Crystal  Case  Theory  Remark  Result
pair of neutral Os and Tl atoms in vacuum  lowest electronic state found, relative to the separated-atom limit  scalar-relativistic ωB97M-V  not checked against measurements; lacks spin-orbit coupling, which matters here  pair interaction energy at an interatomic distance of 1.2 Å 145.9 eV; pair interaction energy at an interatomic distance of 1.3 Å 95.57 eV; pair interaction energy at an interatomic distance of 1.4 Å 62.86 eV; pair interaction energy at an interatomic distance of 1.5 Å 41.40 eV; pair interaction energy at an interatomic distance of 1.6 Å 27.19 eV; pair interaction energy at an interatomic distance of 1.8 Å 11.05 eV
pair of neutral La and Re atoms in vacuum  lowest electronic state found, relative to the separated-atom limit  scalar-relativistic CCSD(T)  not checked against measurements  pair interaction energy at an interatomic distance of 0.4 Å 8856.1 eV; pair interaction energy at an interatomic distance of 0.8 Å 827.7 eV; pair interaction energy at an interatomic distance of 0.9 Å 508.8 eV
an isolated pair of neutral La and Pb atoms  lowest electronic state found, relative to the separate atoms  scalar-relativistic Hartree-Fock  not checked against measurements  pair interaction energy at an interatomic distance of 0.9 Å 615.8 eV; pair interaction energy at an interatomic distance of 1 Å 394.1 eV; pair interaction energy at an interatomic distance of 1.1 Å 258.3 eV
an isolated pair of neutral Ta and Pb atoms  lowest electronic state found, relative to the separate atoms  scalar-relativistic ωB97M-V  not checked against measurements  pair interaction energy at an interatomic distance of 1 Å 343.7 eV; pair interaction energy at an interatomic distance of 1.1 Å 220.8 eV